First-principles data

Within r2SCAN+rVV10, KLiS [P4/nmm] is found to have a ΔHf of -1.4 eV/atom.
Within r2SCAN+rVV10, InNbRuS5 [R3m] is found to have a ΔHf of -0.7 eV/atom.
Within r2SCAN+rVV10, Bi2GaZr5 [I4/mcm] is found to have a ΔHf of -0.6 eV/atom.
FeW [P63/mmc] was studied in r²SCAN, where its ΔHf equals 0.2 eV/atom.
Ir2Si3 [Pnma] was studied in r²SCAN, where its ΔHf equals -0.6 eV/atom.
Within r²SCAN, Ba2CuTaTe5 [P1] is found to have a ΔHf of -1.1 eV/atom.
Within r²SCAN, Mg3O4V [Cmmm] is found to have a ΔHf of -2.8 eV/atom.
Within r2SCAN+rVV10, Cu2MnS8V3 [R-3m] is found to have a ΔHf of -1.0 eV/atom.